Simulation summary

With r²SCAN, we obtain for Ni9Ga7 in I4/mmm a net magnetic moment μ of 0.00 μB/atom.